DFT results

Nb₃B₅ (P6̄2m) by r2SCAN -> spectral bandwidth of optical hyperbolicity 0.00 eV, chroma 2, CIE L* 77, CIELAB a* 2, CIELAB b* 0.00, smallest principal plasma frequency ħω_p 3.13 eV